Computed values

compound	space group	method	result
Cu₁₀Hf₇	Cmce, no. 64	r2SCAN, quasi-harmonic to first order	mean linear thermal expansion at 300 K by r2SCAN 9.8 10⁻⁶/K; mean linear thermal expansion from 300 to 1000 K by r2SCAN 10.1 10⁻⁶/K; mean Grüneisen parameter at 300 K by r2SCAN 1.65; thermal pressure coefficient at 300 K by r2SCAN 4.24 MPa/K
Cu₃KO₂	I4₁/acd, no. 142	r2SCAN+U	density 4.28 g/cm³; energy above competing phases 27 meV/atom
BeNi₄Si(113)	P4mm, no. 99	DFT-r2SCAN	surface energy 2.04 J/m²
AlCo₂Ge₂	P4/nmm, no. 129	r2SCAN+rVV10	volume 13.4 Å³ per atom